First-principles data

crystal  space group  system  theory  E_form [eV]
N6Nb2Ta3V  P3, no. 143  neutral vacancy on the Nb sublattice (v_Nb) (6-fold site), 36-atom supercell, referenced to the pure elements  GGA-PBE  4.3